DFT results

ωB97M-V//ωB97X-D3(BJ) run on gas-phase electron-impact dissociative ionization e + CF3CH=CHCF3 → H⁺ + CF3CHCCF3 + 2e, parent molecule: (E)-1,1,1,4,4,4-hexafluoro-2-butene finished: 0 K thermochemical threshold energy = 18.38 eV